Calculated properties

crystal & symmetry & case & theory & average nearest-neighbour interatomic distance [angstrom] \\
\hline
CrPdP & P6̄2m, hexagonal & UUD spin structure & PBEsol & 2.401 \\